Calculated properties

gaseous HfH3, name: hafnium trihydride
functional: binary-encounter-Bethe (BEB) theory on G0W0 levels//ωB97X-D3(BJ)
remark: not checked against measurements
total electron-impact ionization cross section Q_ion(50 eV): 7.13 Å²
total electron-impact ionization cross section Q_ion(70 eV): 7.03 Å²
total electron-impact ionization cross section Q_ion(100 eV): 6.49 Å²
total electron-impact ionization cross section Q_ion(200 eV): 4.83 Å²
total electron-impact ionization cross section Q_ion(500 eV): 2.71 Å²
total electron-impact ionization cross section Q_ion(1000 eV): 1.62 Å²

amorphous SiO2 on amorphous InGaZnO4 (model 2), O atom (bonded to 1 Si at 1.67 Å, 1 Zn at 1.89 Å and 1 In at 2.08 Å; 2.6 Å from the defect's centre; 0.5 Å into the amorphous SiO2 from the interface) at an O vacancy with added 2 F (charge 0; 1.8 Å into the amorphous SiO2 from the interface) in a stack
functional: r2SCAN ΔSCF on HSE06 geometries
remark: atoms' shifts narrowly missed their lab check; one small model of the interface
O 1s BE shift vs. the same atom without the defect: -0.50 eV

dangling bond on an In atom bonded to two P and one O, close to the interface of In-terminated InP(001) with Al2O3, 0.4 Å into the InP from interface 2, the lower cation-terminated (001) face of InP against Al2O3, total charge 0, reaction: In• + HCl → In-Cl + H
functional: r2SCAN+rVV10
remark: one path at one site in one model; the released atom ends up bonded, not free; may include a change elsewhere in the stack; not checked against measurements
ΔE‡ (forward): 0.20 eV
reverse barrier: 1.62 eV
reaction energy, ΔE: -1.42 eV

amorphous InGaZnO_x (In/Ga/Zn molar ratio 1/4/1), O atom (bonded to 3 Ga; 3.38 Å from the defect) at interstitial H (charge -1; as H on metal; nearest metals Ga at 1.7 Å, Zn at 1.9 Å, Ga at 2.5 Å, Ga at 2.6 Å and Ga at 3.2 Å)
functional: DFT (r2SCAN)
remark: not checked against measurements; a learned potential made the glass; usually not the lowest form at this charge; without the cell's charged background, about 0.2 eV higher per unit of positive charge; with the core hole its sign may differ
initial-state ΔBE(O 1s) vs. the O mean in the defect-free film: -0.46 eV
initial-state chemical shift of the O 1s XPS binding energy from the same atom's defect-free value: -0.15 eV

GaAlSb2 (P-4m2), interstitial W, an ordered alloy
functional: r2SCAN+rVV10 with HSE06 band edges
remark: a lower state may be missing
lowest stable defect charge state: 0.00 e

reaction Rh(CH2CHCHCH2)(Cp)* → Rh(CH2CHCCH2)(Cp)* + H* on Rh(111) precovered with 7.6 CO per nm², 1.57 nm² cell
functional: r2SCAN+rVV10//rev-vdW-DF2
remark: the same calculation in rev-vdW-DF2 missed its lab check on clean surfaces' barriers; an adsorbate's ring lies on the surface, and has nearly left its metal; the slab's lower magnetic state isn't used
ETS − EIS, with the adsorbed reactant as initial state: 1.26 eV

gas-phase dissociative electron attachment e⁻ + Hf(NMe2)3(OAc) → Hf(NMe2)2(OAc) + NMe2⁻
functional: B2GP-PLYP-D3(BJ)//ωB97X-D3(BJ)
remark: not checked against measurements
Eth (thermochemical, 0 K): 3.81 eV

Si44O66 model of amorphous SiOₓ with x = 1.5, reaction Si-Si + HCl → Si-Cl + H-Si of one molecule with one Si-Si bond, at one 2.33 Å bond picked as typical, with the attacked Si bonded to 3 O and 1 Si, and the leaving Si to 1 O and 3 Si at angles of 104°, 108° and 114° to the bond
functional: rev-vdW-DF2 on r2SCAN+rVV10 geometries
remark: the same calculation in r2SCAN+rVV10 missed its lab check on reaction energies; the glass is a bond-switching model
energy change on reaction, starting from the free gas and the gas-free glass (negative when favoured): 0.26 eV

Na on C(111) diamond fully capped with H (one per top C atom), single-adatom limit
functional: r2SCAN+rVV10
remark: this method missed its lab check on metal adatoms
adsorption energy referenced to the isolated gas-phase atom (negative if bound): -0.166 eV

third transition state in the aqueous cleavage of the Sn-O bond of Sn(CH3)(OH)2-OSn(OH)2CH3 (a cluster model of a tin-oxo resist) by HF2⁻ with NH4⁺, 3 further explicit waters, etchant at 1 mol/L, its parts already together, a path on which the metal first binds the new group; at this point: 2 H transfers
functional: ωB97M-V/SMD//B3LYP-D4
Wiberg bond index of the Sn–O bond to the leaving group: 0.47

NH2/NH-terminated β-Si3N4(10-10) (4.5 NH2/nm², 4.5 NH/nm²), etch step (*N)SiF3 + HF(g) + NH3(g) → *NH + NH3(g) + SiF4(g) (HF breaking the last Si-N back bond, with NH3 as the proton's relay; once the site has reacted with 2 HF; the site also has a dative bond to *NH2), 1.32 nm² cell
functional: HSE06-D3(BJ)//r2SCAN+rVV10
calculated Eg of the thin slab before reaction, surface states included: 4.70 eV
highest occupied level of the slab relative to the vacuum level before reaction: -5.64 eV
LUMO level of the slab before the etch step (E_vac = 0): -0.94 eV
calculated E_LUMO − E_HOMO of the reacted thin slab (surface states counted, any gas product removed): 4.59 eV
top of the slab's occupied states relative to vacuum at the end of the step, with any evolved gas removed: -5.48 eV
E_LUMO − E_vac of the slab (after the step, any gaseous product desorbed): -0.89 eV

Mo segregated to the coincidence interface between Cu(111) and N-terminated wurtzite AlN(000-1), one solute atom per 0.72 nm², matched at 13:9 surface cells, rotated by 13.9°, AlN strained by -2.2% and -2.2%
functional: DFT (r2SCAN)
remark: this method missed its lab check; an idealized interface, with no sites tried inside the AlN; the cell's two interfaces act on each other across the thin layer; the fracture surfaces are metastable; the conductor would break within itself first
change in ideal work of separation per segregant atom, Rice-Wang thermodynamic model, segregant on the Cu fracture surface (negative if embrittling): 0.55 eV
W_sep(segregated) − W_sep(clean), solute on the Cu free surface: 0.12 J m⁻²